| formula | space group | theory | unit-cell edge length a [Å] | b-axis length [Å] | c-axis lattice parameter [Å] | ρ_calc [g cm⁻³] | nearest-neighbor distance averaged over all atoms [Å] | lattice angle β of the conventional cell [deg] |
|---|---|---|---|---|---|---|---|---|
| ordered MoSSe0.75Te0.25 | Pm | r2SCAN+D3(BJ) | 5.635 | 3.261 | 12.88 | 6.150 | 2.459 | 90.41 |